RhPtAg (P4/nmm); r2SCAN; states at the Fermi level: 0.78 per eV per atom
Y4CO (P2/m); r2SCAN+rVV10; states at the Fermi level: 0.66 per eV per atom
Ni3Cu2Al (P-3m1); r2SCAN; states at the Fermi level: 0.59 per eV per atom
Ba2PdGe2 (C2/m); r2SCAN; states at the Fermi level: 0.42 per eV per atom